Calculations on Ti<sub>3</sub>Ga<sub>5</sub> in #47 with r²SCAN yield a rigidity modulus of 76.2 GPa, an E-modulus of 188 GPa, a Poisson's ratio of 0.23, a mass per unit volume of 6.61 g cm⁻³, a bulk modulus −V(∂P/∂V) of 118 GPa and an A^U of 0.12. Calculations on PdAg<sub>4</sub>Au<sub>5</sub> in #2 with r²SCAN yield a formation enthalpy of -0.08 eV/atom. Calculations on PtIn<sub>2</sub> in #12 with r²SCAN yield an average net Bader charge per Pt atom of -1.17 e and an average net Bader charge per In atom of 0.59 e. With r²SCAN, we obtain for perovskite CaPbO<sub>3</sub> a VB1–VB2 splitting of 0.00 eV.